First-principles data

Crystal & Space group & Functional & Remark & Formation energy [eV/atom] \\
\hline
Cd$_{2}$Pt$_{2}$Mg$_{3}$ & R$\bar{3}$m, #166 & rSCAN & doubtful: it includes the strain energy of another functional's geometry & -0.5 \\
Ge$_{2}$ZnO$_{3}$ & P2$_{1}$/m, #11 & rev-vdW-DF2 & - & -1.2 \\
Al$_{2}$GaP$_{3}$ & P3m1, #156 & HSE06 & - & -0.7 \\
V$_{2}$NbMoC$_{3}$ & R3m, #160 & MACE-MPA-0 (machine-learned potential) & - & -0.4 \\
ZnHgMgS$_{3}$ & P3m1, #156 & PBEsol & - & -0.8 \\
SrCaTiO4 & Cmcm & LDA & doubtful: it includes the strain energy of another functional's geometry & -3.4 \\
NiPdCo$_{4}$ & Amm2, #38 & MACE-MPA-0 (machine-learned potential) & - & 0.0 \\
GeSeTe & P21/m & rMS-RPBEl & doubtful: it includes the strain energy of another functional's geometry & -0.1 \\
Sc$_{3}$LaAs$_{4}$Se$_{4}$ & Pm, #6 & LDA & doubtful: it includes the strain energy of another functional's geometry & -1.3 \\
CdPb$_{4}$Se$_{2}$Te$_{3}$ & R3m, #160 & SG4 & doubtful: it includes the strain energy of another functional's geometry & -0.2 \\
LaLu2NbO7 & Cmcm & MACE-MPA-0 (machine-learned potential) & - & -3.5 \\
Al$_{3}$Pd$_{4}$La$_{2}$Si & P$\bar{4}$m2, #115 & LAK & doubtful: it includes the strain energy of another functional's geometry & -0.8 \\
C7H6N2O8 & C2 & r2SCAN+D3(BJ) & - & -0.5 \\
ZnCa$_{4}$O$_{5}$ & I4, #79 & LDA & doubtful: it includes the strain energy of another functional's geometry & -3.0 \\
NiCaSi$_{3}$ & Cmmm, #65 & HSE06 & - & -0.5 \\
V$_{4}$W$_{2}$NbTa$_{2}$ & C2/m, #12 & MS0 & doubtful: it includes the strain energy of another functional's geometry & 0.0 \\